Simulation summary

DFT (PBEsol) run on europium diselenide (EuSe2) in #70 finished: f-electron excitation energy to the unoccupied bands in the Hubbard-I approximation = 1.2 eV
DFT (PBEsol) run on U4BeSi3 in #25 finished: f-electron excitation energy to the unoccupied bands in the Hubbard-I approximation = 0.3 eV
DFT (PBEsol) run on antiperovskite Sm3AlC finished: f-electron excitation energy to the unoccupied bands in the Hubbard-I approximation = 5.0 eV
DFT (PBEsol) run on YbAsO4 in I41/amd finished: f-electron excitation energy to the unoccupied bands in the Hubbard-I approximation = 8.3 eV
DFT (PBEsol) run on cerium oxychloride (CeOCl) in #129 finished: f-electron excitation energy to the unoccupied bands in the Hubbard-I approximation = 3.7 eV
DFT (PBEsol) run on YbAs2O4Cl in #30 finished: f-electron excitation energy to the unoccupied bands in the Hubbard-I approximation = 8.0 eV
DFT (PBEsol) run on zircon-type europium(III) phosphate finished: f-electron excitation energy to the unoccupied bands in the Hubbard-I approximation = 9.0 eV
DFT (PBEsol) run on Cs2EuAlO4 in #82 finished: f-electron excitation energy to the unoccupied bands in the Hubbard-I approximation = 8.1 eV
DFT (PBEsol) run on Be4UN4 in #87 finished: f-electron excitation energy to the unoccupied bands in the Hubbard-I approximation = 2.7 eV
DFT (PBEsol) run on U3Rh2HgZn3 in #189 finished: f-electron excitation energy to the unoccupied bands in the Hubbard-I approximation = 3.0 eV
DFT (PBEsol) run on CeRhCu in Pnma finished: f-electron excitation energy to the unoccupied bands in the Hubbard-I approximation = 0.9 eV
DFT (PBEsol) run on Yb3O4Cl in #123 finished: f-electron excitation energy to the unoccupied bands in the Hubbard-I approximation = 7.4 eV